RPBE//rev-vdW-DF2 run on the reaction cyclo[C(C(C)(CH3))CHCC(C)CHCH]* + O* → cyclo[C(C(C)(CH2))CHCC(C)CHCH]* + OH* on Ru(10-11) finished: activation energy E_a (reference: reactants adsorbed separately) = 1.77 eV
r2SCAN+rVV10//rev-vdW-DF2 run on elementary step CCHCHCHCCHCH₂CO* + O* → CCHCHCHCCCH₂CO* + OH* on Rh(211) (remark: the same calculation in rev-vdW-DF2 missed its lab check; the slab's lower magnetic state isn't used) finished: activation energy E_a (reference: reactants adsorbed separately) = 1.63 eV
RPBE//rev-vdW-DF2 run on reaction MoF₆* + SiI₃* → MoF₅* + SiFI₃* on the Si-terminated tetragonal MoSi₂(112) surface (remark: only an estimate, as no saddle converged; further bonds break past the saddle) finished: activation energy E_a (reference: reactants adsorbed separately) = 1.38 eV
RPBE//rev-vdW-DF2 run on the reaction HI* + O* → OH* + I* on Si-terminated PtSi(011) (axes b < a < c) (remark: the surface itself rearranges) finished: activation energy E_a (reference: reactants adsorbed separately) = 0.08 eV
RPBE//rev-vdW-DF2 run on reaction Ti(CH3)* + H* → Ti* + CH4* on Al-terminated γ-TiAl(110) (remark: may include the slab's own magnetism; the saddle is only one stage's, and another may be higher; DFT didn't follow the whole path) finished: activation energy E_a (reference: reactants adsorbed separately) = 0.72 eV
RPBE//rev-vdW-DF2 run on elementary step CHCCHCHCCH* + O* → CHCCHCHCC* + OH* on Mo(111) finished: activation energy E_a (reference: reactants adsorbed separately) = 1.12 eV
RPBE//rev-vdW-DF2 run on reaction WH2Cp2* + H* → WH2(Cp)* + CpH* on W(110) (remark: the barrier may be far too high, as the path may not begin at the reactant's lowest pose; only an estimate, as no saddle converged) finished: activation energy E_a (reference: reactants adsorbed separately) = 1.61 eV
rev-vdW-DF2 run on reaction Ti(CH3)CpCl2* + H* → TiCpCl2* + CH4* on Al-terminated Al3Ti(110) (remark: this method missed its lab check; the barrier may be far too high, as the path may not begin at the reactant's lowest pose) finished: activation energy E_a (reference: reactants adsorbed separately) = 0.96 eV